Computed values

r2SCAN+rVV10//rev-vdW-DF2 predicts that CHNH2* on mixed Ru/Si-terminated RuSi(110) (CsCl structure) (remark: the same calculation in rev-vdW-DF2 missed its lab check) has a ΔE_form with CH4, NH3 and H2 gases as the energy reference of 1.36 eV.

HSE06 (relaxed in HSE06) gives substitutional N at the O site in a-InGaZnO with In:Ga:Zn = 4:2:3 (at an O site originally bonded to Ga at 1.83 Å, Zn at 2.03 Å, In at 2.18 Å, Fermi level at the conduction band minimum, against ½N2 and ½O2) (remark: a learned potential made the glass; not checked against measurements, and a related check on crystals missed; one site in one model) an E_form, charge state 0 of 4.39 eV and an E_form, charge state -1 of 3.99 eV.

RPBE//rev-vdW-DF2 gives cyclo-CH2CH2CHCHCH adsorbed on Rh(111) (remark: the same calculation in rev-vdW-DF2 missed its lab check) an E_f (vs. CH4(g), H2(g)) of 5.57 eV.

RPBE//rev-vdW-DF2 gives Ru(CH2C(CH)CH2)(cymene) adsorbed on Ru(0001) (cymene: p-cymene) (remark: the same calculation in rev-vdW-DF2 missed its lab check) a formation energy relative to Ru(s), CH4(g) and H2(g) of 15.01 eV.

optB88-vdW//rev-vdW-DF2 gives MoCp(CO)3 adsorbed on Mo(110) (remark: the same calculation in rev-vdW-DF2 missed its lab check) a formation energy referenced to solid Mo and gas-phase CH4, H2O and H2 of 5.42 eV.

RPBE//rev-vdW-DF2 gives OH on the Hf/N-terminated (100) surface of HfN (remark: the same calculation in rev-vdW-DF2 missed its lab check; the program warned about an electronic state) an E_f (vs. H2O(g), H2(g)) of -1.50 eV.

HSE06 gives interstitial hydrogen in amorphous indium gallium oxide (In:Ga = 1:1) (mean over 4 sites with 1 In around the site, Fermi level at the conduction band minimum, against ½H2) (remark: a learned potential made the glass; not checked against measurements) a formation energy E_form at net charge -1, using only hydride-type structures at net charge -1 of 1.20 eV.

r2SCAN+rVV10//rev-vdW-DF2 gives atomic H adsorbed on Ni/Si-terminated NiSi(111) precovered with 1.9 (Cp) per nm² (1.54 nm² cell) (remark: the same calculation in rev-vdW-DF2 missed its lab check on clean surfaces) a formation energy relative to H2(g) of -0.71 eV.

HSE06 predicts that oxygen interstitial close to the amorphous HfO2/amorphous In3GaZn2O8 interface (0.4 Å into the amorphous In3GaZn2O8 from interface 1, bonded to 1 Hf + 1 O + 2 Zn at charge 0, bonded to 2 In + 2 Zn at charge -2, Fermi level at the VBM of amorphous In3GaZn2O8, against O2 molecules) (remark: one site in one model; not checked against measurements) has an E_form(q = 0) of 1.01 eV.

rev-vdW-DF2 predicts that CHCHCHCCH adspecies on the Si termination of NbSi2(10-12) (remark: this method missed its lab check) has an E_f (vs. CH4(g), H2(g)) of 4.78 eV.

HSE06 (relaxed in HSE06) gives substitutional N at the O site in a-InGaZnO with In:Ga:Zn = 2:3:1 (at an O site originally bonded to Ga at 1.85 Å, Ga at 2.02 Å, In at 2.09 Å, Fermi level at the conduction band minimum, against ½N2 and ½O2) (remark: a learned potential made the glass; not checked against measurements, and a related check on crystals missed; one site in one model; includes a lasting rearrangement of the glass) an E_form, charge state -1 of 3.81 eV.

DD-PBE0 predicts that interstitial fluorine in amorphous gallium zinc oxide (Ga:Zn = 2:1) (at a site where it rests at charge -1 as a fluoride ion, with F bonded to Ga at 1.96 Å, Zn at 1.99 Å, Fermi level at the conduction band minimum, against ½F2) (remark: a learned potential made the glass; not checked against measurements; one site in one model) has an E_form, charge state -1 of -3.96 eV.

r2SCAN+rVV10//rev-vdW-DF2 predicts that SiCl2N(CH3)2 adspecies on the Si termination of CoSi2(111) (remark: the same calculation in rev-vdW-DF2 missed its lab check) has a formation energy referenced to gas-phase CH4, NH3, SiH4, HCl and H2 of -1.95 eV.

DD-PBE0 gives F on O's site in amorphous InGaZnO4 of low density (4.75 g/cm³) (at an O site originally bonded to Ga at 1.86 Å, Zn at 1.96 Å, Zn at 2.00 Å, Zn at 2.07 Å, Fermi level at the conduction band minimum, against ½F2 and ½O2) (remark: a learned potential made the glass; not checked against measurements; one site in one model) an E_form, charge state +1 of 0.38 eV and an E_form, charge state -1 of 0.10 eV.

rev-vdW-DF2 gives Ru(CH3)Cl3 adspecies on the Al termination of RuAl(100) (remark: this method missed its lab check) a formation energy referenced to solid Ru and gas-phase CH4, HCl and H2 of -3.34 eV.

r2SCAN+rVV10//rev-vdW-DF2 predicts that Cp adsorbed on Si-terminated NiSi2(111) (remark: the same calculation in rev-vdW-DF2 missed its lab check) has an E_f (vs. CH4(g), H2(g)) of 5.86 eV.

DD-PBE0 gives interstitial O in a non-crystalline In-Ga-Zn mixed oxide (In:Ga:Zn = 10:1:1 by moles of metal) (at a site where it rests at charge 0 as a peroxide ion, with O bonded to In at 2.13 Å, In at 2.20 Å, and O bonded to In at 2.14 Å, In at 2.29 Å, In at 2.47 Å, Fermi level at the conduction band minimum, against ½O2) (remark: a learned potential made the glass; not checked against measurements, and a related check on crystals missed; a single hole may be bound too weakly; one site in one model) an E_form, charge state -1 of 0.07 eV.

optB88-vdW//rev-vdW-DF2 gives SiH2Cl/C54-TiSi2(111) (Si termination, Br precoverage 8.8 nm⁻²) (1.36 nm² cell) (remark: the same calculation in rev-vdW-DF2 missed its lab check on clean surfaces; the surface itself rearranges; the layer has a lower arrangement that the search missed; the search may have missed a lower arrangement of the layer; may include a further rebuilding of the surface; the layer is metastable) a ΔE_form with SiH4, HCl and H2 gases as the energy reference of -0.84 eV and an adsorption energy difference from the bare surface (positive if weaker) of 0.51 eV.

DD-PBE0 gives substitutional Cl at the O site in a-InGaZnO with In:Ga:Zn = 5:1:6 (at an O site originally bonded to Ga at 1.87 Å, Zn at 2.02 Å, Zn at 2.10 Å, Zn at 2.14 Å, Fermi level at the conduction band minimum, against ½Cl2 and ½O2) (remark: a learned potential made the glass; not checked against measurements; one site in one model; may include the glass's own relaxation) an E_form, charge state +1 of 1.38 eV and an E_form, charge state -1 of 2.46 eV.

r2SCAN+rVV10//rev-vdW-DF2 gives OH* on Co/Si-terminated CoSi(100) with Si* preadsorbed at 15.4 nm⁻² (1.17 nm² cell) (remark: the same calculation in rev-vdW-DF2 missed its lab check on clean surfaces; the surface itself rearranges; the slab's lower magnetic state isn't used) an E_f (vs. H2O(g), H2(g)) of -1.27 eV.

r2SCAN predicts that an O vacancy near the interface of amorphous Al2O3 on amorphous InGa3Zn2O8 (1.6 Å into the amorphous InGa3Zn2O8 from interface 2, at a site bonded to 1 Ga + 2 Zn, Fermi level at the VBM of amorphous InGa3Zn2O8, against O2 molecules) (remark: one site in one model; not checked against measurements) has an E_form(q = 0) of 3.72 eV.

r2SCAN gives oxygen interstitial close to the amorphous Al2O3/amorphous InGaZnO4 interface (0.8 Å into the amorphous InGaZnO4 from interface 1, bonded to 1 O at charge +2, bonded to 1 Al + 1 Ga + 1 Zn at charge -2, Fermi level at the VBM of amorphous InGaZnO4, against O2 molecules) (remark: one site in one model; not checked against measurements) an E_form(q = +2) of -0.21 eV, an E_form(q = +1) of 0.06 eV and an E_form(q = 0) of 0.78 eV.

r2SCAN+rVV10//rev-vdW-DF2 predicts that ring-C6 adsorbed on Si-terminated MnP-type RhSi(011) (axes b < a < c) (ring-C6: a ring of bare carbon atoms) (remark: the same calculation in rev-vdW-DF2 missed its lab check) has an E_f (vs. CH4(g), H2(g)) of 14.16 eV.

RPBE//rev-vdW-DF2 gives Ni(CH3CH(CH3)NCHCHNC(CH3)CH3)(iPr-dad) adsorbed on Ni(111) (iPr-dad: 1,4-diisopropyl-1,4-diazabutadiene) (remark: the same calculation in rev-vdW-DF2 missed its lab check) a formation energy referenced to solid Ni and gas-phase CH4, NH3 and H2 of 20.55 eV.